AuNi2Sn [P4/mmm, #123] / PBEsol+DMFT / largest lasting moment of a d shell in the paramagnet: 0.074 μB / largest instantaneous moment of a d shell: 0.956 μB / mass enhancement of the quasiparticles: 1.364
Ti6Mn3Al2Tl [Cmmm, #65] / PBEsol / volume: 14.8 Å³ per atom
MgZn5S3Se3 [P3m1] / PBEsol / volume: 21.3 Å³ per atom
Pd2AgGa [I4/mmm, #139] / PET-OMat-S (machine-learned potential) / lowest optical phonon at the zone centre (negative if imaginary): 108.0 cm⁻¹
LaYRu2Co2B4 [C222], +1.5% uniaxial strain along [100], other dimensions held / r2SCAN / mean distance to the nearest neighbour: 2.262 Å / shortest distance from Co to its first shell of neighbours: 2.055 Å / longest distance from Co to its first shell of neighbours: 2.057 Å
Pb4ZnCuO6 [C2/m, #12] / r2SCAN (remark: without LO-TO splitting) / highest zone-center phonon: 590 cm⁻¹
Sc3Pd2Au [P4/mmm, #123] / HSE03 / volume: 18.5 Å³ per atom
CsNbCl6 [R-3, #148], at 8 GPa / PBEsol / lowest optical phonon at the zone centre (negative if imaginary): 84.02 cm⁻¹ / mean electronic relative permittivity: 5.250 / long-wavelength refractive index (mean over directions): 2.291 / birefringence (extraordinary less ordinary index): -0.004
MgY2GeO6 [R-3, #148] / HSE06 / calculated smallest direct gap: 6.813 eV
Ca2CdTeO6 [R3] / r²SCAN+D4 (remark: without LO-TO splitting) / highest zone-center phonon: 714 cm⁻¹
Cr2Mn [Cmcm, #63], +1.6% biaxial strain in the (010) plane / HSE06 / volume: 11.1 Å³ per atom
LiLaRhSb [F-43m, #216] / DD-r²SCANH / calculated band gap: 0.98 eV